- 4H-SiC (P63mc), interstitial Pt, 4H polytype, charge +1, spin 1/2, about C1 symmetry, nucleus: C with 4 Si at 1.85 to 1.91 Å, 2.68 Å from the atom with the most spin: DD-PBE0 on HSE06 geometries isotropic ¹³C hyperfine coupling constant 12.6 MHz, anisotropic ¹³C HFC A_aniso (A∥ = A_iso + 2A_aniso) 2.16 MHz, spin density integrated over the atom's Voronoi cell 0.018 electrons
- diamond (C), substitutional Zr atom, charge +1, spin 1/2, about Cs symmetry, nucleus: C with 4 C at 1.51 to 1.55 Å, 2.19 Å from the atom with the most spin, mean of 2 alike: PBEsol on HSE06 geometries isotropic ¹³C hyperfine coupling constant 3.65 MHz, anisotropic ¹³C HFC A_aniso (A∥ = A_iso + 2A_aniso) 1.98 MHz, spin density integrated over the atom's Voronoi cell 0.012 electrons